With DD-PBE0 on r²SCAN geometries, we obtain for interstitial Ge in a-SiOₓ with stoichiometry parameter x = 1.5 (total charge +2, E_F halfway between the band edges, sample mean over cells with the metal at each cell's lowest-energy site) (remark: not checked against measurements; the glass is a bond-switching model) an E_sol (ref. free Ge atom) of 1.49 eV.

With PBEsol on r²SCAN geometries, we obtain for Ge on N's site in NbN (P-6m2) (rich limits set by the pure elements or spontaneous vacancies, ignoring other compounds) (remark: not checked against measurements) a Ge impurity formation energy in the Nb-rich limit, referenced to bulk Ge of 3.74 eV and a Ge impurity formation energy in the N-rich limit, referenced to bulk Ge of 6.40 eV.

With RPBE on r²SCAN geometries, we obtain for interstitial Ir in Nb2N (P-31m) (remark: not checked against measurements; a lower, disordered structure isn't counted) an E_sol(Ir) vs. bulk Ir of 5.74 eV.

Calculations on an indium-on-titanium substitution in pentatitanium trisilicide (P63/mcm) (most favorable crystallographically distinct site) with PBEsol on r²SCAN geometries (remark: not checked against measurements) yield a dissolution energy of In with elemental bulk In and Ti as reference states of 1.79 eV.

With r²SCAN+rVV10 on rescaled r²SCAN geometries, we obtain for Cl bound to the Al vacancy in Ti2AlN (P63/mmc) (vacancy creation plus Cl insertion beside 3 Ti, HCl dissociating to supply Cl and give off H2, removed Al at the pure element's chemical potential) (remark: not checked against measurements) a solution energy without ZPE correction of 2.36 eV and a heat of solution with the ZPE correction calculated in r2SCAN of 2.35 eV.

Calculations on Ni on C's site in ZrC (Fm-3m) (rich limits set by the pure elements or spontaneous vacancies, ignoring other compounds) with RPBE on r²SCAN geometries (remark: not checked against measurements) yield a Ni impurity formation energy in the Zr-rich limit, referenced to bulk Ni of 2.02 eV and a Ni impurity formation energy in the C-rich limit, referenced to bulk Ni of 2.90 eV.

Calculations on the sulfur interstitial in tantalum mononitride (P-62m) (S at its most stable position, relative to S2 gas) with PBEsol on rescaled r²SCAN geometries (remark: not checked against measurements; the small cell strains the interstitial, raising its energy) yield a solution energy without ZPE correction of 3.52 eV and a heat of solution with the ZPE correction calculated in r2SCAN of 3.59 eV.

Calculations on interstitial N in Au (Fm-3m) (most stable site, N next to 4 Au, N taken from NH3 with release of H2) with PBEsol on rescaled r²SCAN geometries (remark: the same calculation in r2SCAN missed its lab check on heats of solution) yield a solution energy without ZPE correction of 4.86 eV and a heat of solution with the ZPE correction calculated in r2SCAN of 4.44 eV.

Calculations on one Kr atom in Y2Si2O7 glass (site of lowest insertion energy in one supercell, nearest atom of the unperturbed glass 2 Å from its center, tightest contact Kr–O 2.89 Å) with rev-vdW-DF2 on r²SCAN+rVV10 geometries (remark: not checked against measurements; a learned potential made the glass; bonds of the glass change) yield an incorporation energy E_inc (free-gas reference, negative means bound) of 1.07 eV.

With r²SCAN on r²SCAN+rVV10 geometries, we obtain for one Ar atom in amorphous La2Si2O7 (at one cell's lowest site, centred 2.63 Å from the nearest atom of the undisturbed glass, closest contact Ar to O 2.80 Å) (remark: not checked against measurements; a learned potential made the glass) an incorporation energy E_inc (free-gas reference, negative means bound) of 0.43 eV.

With DFT-r2SCAN, we obtain for a cadmium-on-titanium substitution in titanium monosilicide (Pnma) (remark: not checked against measurements) a dissolution energy of Cd with elemental bulk Cd and Ti as reference states of 3.99 eV.

Calculations on one NO molecule in porous organosilica glass (SiCOH) with Me/Si = 2/3 (simulation cell: Si27C18O45H54) (site of lowest insertion energy in one supercell, nearest atom of the unperturbed glass 2.78 Å from its center, tightest contact O–H 2.70 Å) with rev-vdW-DF2 on r²SCAN+rVV10 geometries (remark: not checked against measurements; the glass is a bond-switching model; the search can miss sites where the gas takes an electron or reacts) yield an incorporation energy E_inc (free-gas reference, negative means bound) of -0.24 eV.